Calculated properties

Compound, Symmetry, Method, Remark, Energy of mixing from ZrO2 and SnO2 in the P42/nmc structure [meV/atom]
SnZrO4, "I41/a, #88", SevenNet-0 (machine-learned potential), doubtful: the cell and its end members may not have kept one structure, -21.31